Simulation summary

Formula; Case; Functional; Remark; Result
Zn_Hf point defect close to the interface of amorphous HfO2 on amorphous In3GaZn2O8; 0.9 Å into the amorphous HfO2 from interface 2, at a site bonded to 8 O; HISS; "one site in one model; includes a wider rearrangement of the stack; involves a charge at which the stack's own anions bond to each other; the same calculation in HSE06 missed its lab check"; E(0/-2) − EV, with EV of amorphous In3GaZn2O8 2.13 eV
oxygen interstitial near the heterointerface of an amorphous Al2O3 film on amorphous In3GaZn2O8; 1.4 Å into the amorphous Al2O3 from interface 2, bonded to 1 Al + 2 O at charge +2, bonded to 3 Al + 1 In at charge -2; TASK; "one site in one model; one charge is only metastable; the glass itself may hold the carrier; the same calculation in HSE06 missed its lab check"; E(+1/0) − EV, with EV of amorphous In3GaZn2O8 -0.93 eV